We ran HSE06 on GdB3O6 [C2/m] and found that its calculated band gap is 7.35 eV.